crystal, space group, case, functional, remark, result
"single Co adatom on θ-TaN(0001), with a full layer of NH in the places of the next N", -, unreacted with the surface, PBEsol, the same calculation in r2SCAN+rVV10 missed its lab check; an idealized termination, E_bind vs. free atom (> 0 if bound) 3.61 eV
the gas-phase dissociative ionization e⁻ + acac → CH3C(O)CHCO + CH3⁺ + 2 e⁻, -, parent molecule: the neutral radical of the acetylacetonato ligand, CCSD(T)//ωB97X-D3(BJ), not checked against measurements, thermochemical onset at 0 K 11.02 eV
perovskite phase of LaAlO3, -, "(111) film at +2% biaxial strain, space group R-3c, pseudocubic axes a ≤ b ≤ c", PBEsol, the same calculation in r2SCAN+rVV10 missed its lab check; r2SCAN+rVV10 missed a lab check of how strain shifts anatase's soft mode, wavenumber of the soft transverse optical phonon polarised along a 161 cm⁻¹; soft phonon frequency for polarization along b 161 cm⁻¹; soft-mode frequency ω_s in the c direction 161 cm⁻¹; Δε_soft/ε_ion along a 0.30; fraction of the b-axis ionic permittivity due to the soft mode 0.30; soft-mode fraction of the ionic dielectric constant along c 0.30
"(Lu, Nb) co-doped monoclinic ZrO2 (P21/c) with 3.12% Lu and 3.12% Nb on the cation sites", -, "stress-free, one quasi-random Zr30LuNbO64 cell", HSE06 on r2SCAN+rVV10 geometries, not checked against measurements, calculated energy band gap (counting any defect levels) 4.59 eV
"reactant-side complex (gas-phase protolysis, SiH2Cl2 + N2H4 → SiH2ClNHNH2 + HCl)", -, singlet, PW6B95-D3(BJ)//ωB97X-D3(BJ), not checked against measurements, enthalpy at 298 K with respect to the infinitely separated reactants -24.5 kJ/mol
AlH(CH3)2* dissociation into AlH(CH3)* and CH3* on the Al/Ir-terminated IrAl(110) surface, -, -, optB88-vdW//rev-vdW-DF2, this method puts whole depositions too far uphill; a bond is so stretched that an adsorbate may be little more than its pieces, ΔE of reaction with adsorbates at infinite separation -0.26 eV
substitutional fluorine impurity (F_O) in amorphous In-Ga-Zn-O of composition In:Ga:Zn = 1:1:4, -, "at an O site originally bonded to Zn at 1.94 Å, Zn at 1.99 Å, Zn at 2.01 Å, Zn at 2.02 Å", HSE06, a learned potential made the glass; not checked against measurements; one site in one model; may include the glass's own relaxation; in a larger cell the conduction band may take its electrons, (-/+) transition level below the conduction band -0.77 eV
F-loss channel forming HfF⁻ in DEA to gaseous HfF2, -, -, PBE0-D3(BJ)//ωB97X-D3(BJ), not checked against measurements; the spin-orbit correction may lower a closed shell slightly too much, thermochemical onset at 0 K 6.36 eV
adsorbed CH3CH(CH3)NH on Si-terminated NiSi2(111), -, -, optB88-vdW//rev-vdW-DF2, the same calculation in rev-vdW-DF2 missed its lab check, "formation energy taking CH4(g), NH3(g) and H2(g) as reference states 0.89 eV"
initially unpassivated platinum (111) surface with iodine adsorbed to an areal density of 7.5 atoms/nm², -, 0.80 nm² cell, r2SCAN+rVV10, "a rebuilt layer, which a real surface needn't reach; r2SCAN+rVV10's magnetism here may be an artefact", "Bader charge before modification (mean), lifted surface Pt bonded to 4 added I -0.06 e; mean net Bader charge after modification, lifted surface Pt atoms bonded to 4 added I atoms -0.02 e"
gas-phase dissociative ionization e⁻ + SiCl2(NEtMe) → SiCl(NEtMe) + Cl⁺ + 2 e⁻, -, -, ωB97M-V//ωB97X-D3(BJ), not checked against measurements, thermochemical onset at 0 K 15.57 eV
"aqueous cleavage of the Si-O bond of Si(OH)-O at a corner of the cube Si8O12, whose other corners bear H (a cluster model of SiO2) by OH⁻", -, "3 further explicit waters, etchant at 1 mol/L, associative path", ωB97M-V/SMD//B3LYP-D4, this method missed its lab check, "Gibbs energy change ΔG for forming the prereaction complex from the separated reactants at 25 °C -20.7 kJ/mol; ΔG‡(TS1) vs. separated reactants (Si–O formation + H transfer, 25 °C) 47.3 kJ/mol; relative Gibbs energy of the intermediate adduct (25 °C, separated reactants taken as zero) 5.6 kJ/mol; ΔG(isolated reactants → transition state 2) for cleavage of the Si–O bond at 25 °C 25.7 kJ/mol; ΔG_PC relative to isolated reactants (T = 25 °C) -24.6 kJ/mol"
bare ruthenium(0001), -, "reaction RuO4 → RuO3* + O* at a full inhibitor layer of CF3COOH (bound by CF3COOH → C2O2F3* + ½ H2; 6.3 per nm²), 1.57 nm² cell, gas at 10 Pa", transition-state theory on rev-vdW-DF2//r2SCAN+rVV10, "not checked against measurements; from a constrained structure, not a true saddle; the inhibitors move aside, over an unknown barrier; the rate leaves out the wait in a deeper state, so may be far too fast; the top may be a constrained point on the way into the layer; with estimated vibrations", "Arrhenius activation energy E_a with the adsorbed state as initial state, T = 250 °C 3.18 eV; log10 of the surface reaction rate constant relative to the adsorbed state, k in s⁻¹, T = 250 °C -18.6; log k_b (base 10, backward reaction, s⁻¹) at 250 °C -35.1; log10 γ (γ = reaction probability per collision) at 250 °C -33.2"
the reaction HN(CH3)2* → CH3NHCH2* + H* on Ni-terminated δ-Ni2Si(100) (axes b < a < c), -, -, RPBE//rev-vdW-DF2, -, "forward barrier E_a,fwd, referenced to the adsorbed reactant 1.15 eV; TS energy vs. gas-phase reactant 0.39 eV"
ordered Hf0.5Zr0.5O2, "Pc, no. 7", "Ti_Hf center, polar orthorhombic phase, Hf and Zr in alternate (001) planes, charge +1, spin 1/2, about C1 symmetry, nucleus: O with 1 Hf at 2.13 Å, 1 Ti at 2.14 Å, 1 O at 2.29 Å and 1 Zr at 2.29 Å, with the most spin", r2SCAN on HSE06 geometries, "a lower, rearranged state exists", ¹⁷O C_Q -8.16 MHz; site spin magnetisation (Voronoi-cell integration) 0.549 electrons
layered hexagonal (held flat) AlN with La on 8.33% of the cation sites, -, "clamped to the wurtzite phase's (0001) plane at -3% biaxial strain, one quasi-random Al44La4N48 cell", LDA, the same calculation in HSE06 missed its lab check, calculated energy band gap (counting any defect levels) 2.12 eV
gas-phase dissociative ionization e⁻ + ReO3Me → ReO3 + CH3⁺ + 2 e⁻, -, -, r2SCAN-D4//ωB97X-D3(BJ), not checked against measurements, thermochemical onset at 0 K 13.55 eV
SiCH3 adsorbate on the silicon-terminated (112) face of tetragonal-phase WSi2, -, -, RPBE//rev-vdW-DF2, the same calculation in rev-vdW-DF2 missed its lab check, "formation energy taking CH4(g), SiH4(g) and H2(g) as reference states 0.32 eV"
low-density a-InGaZnO4 (ρ = 5.53 g/cm³), -, "In atom (with a share of the trapped electrons; neighbours O at 2.13, 2.17, 2.21 and 2.27 Å; nearest metal In at 2.76 Å; 2.05 Å from the defect) at an O vacancy (charge 0; the missing O was bonded to 4 In; nearest metals In at 2.0 Å, In at 2.1 Å, In at 2.5 Å, In at 2.5 Å and Ga at 3.5 Å)", r2SCAN ΔSCF, not checked against measurements; a learned potential made the glass, XPS chemical shift ΔE_b of the In 3d level relative to its mean in the defect-free film -0.05 eV
polar tetragonal (P4mm) BaTiO3(001) slab between the (001) faces of two short-circuited platinum electrodes, -, "13 cation planes thick, ending in BaO, fcc Pt strained to fit the film, abrupt single-domain model, at the interface that the polarization points toward", r2SCAN+rVV10, not checked against measurements, areal number density of film Ba to electrode Pt contacts 31.8 per nm²; minimum Ba(film)–Pt(electrode) interatomic distance d_min 3.14 Å; average Ba(film)–Pt(electrode) contact distance 3.98 Å
electron-impact fragmentation of FeH(CO)4 gas into the anion FeH(CO)3⁻ and the cation CO⁺, -, -, PBE0-D3(BJ)//ωB97X-D3(BJ), not checked against measurements; the double hybrid and the other functionals disagree; a ground state's spin is unsure, thermochemical onset at 0 K 13.66 eV
Cr adatom on free-standing graphene with a divacancy having 4 edge C atoms substituted by N, -, where it lands, r2SCAN+rVV10, this method missed its lab check, vertical distance from the sheet midplane 0.00 Å
O at an interstitial site in amorphous Ga-Zn oxide (Ga:Zn = 1:1 at. ratio), -, "at a site where it rests at charge 0 as a peroxide ion, with O bonded to Ga at 1.88 Å, Zn at 1.99 Å, and O bonded to Zn at 1.98 Å, Zn at 1.98 Å, Fermi level at the conduction band minimum, against ½O2", HISS, "a learned potential made the glass; not checked against measurements, and a related check on crystals missed; one site in one model", energy of formation for charge state 0 0.86 eV; energy of formation for charge state -2 -1.84 eV
"ZnO (wurtzite), Si content 4.17% of cation sites, compensating cation vacancies 4.17% of cation sites", -, "stress-free, one quasi-random Zn44Si2O48 cell, single domain", LDA, the same calculation in r2SCAN+rVV10 missed its lab check, "piezoelectric coefficient d33 11.7 pm/V; piezoelectric coefficient d31 -6.1 pm/V; piezoelectric coefficient d15 -14.0 pm/V; d33,f of a substrate-clamped film along the c axis 5.87 pm/V"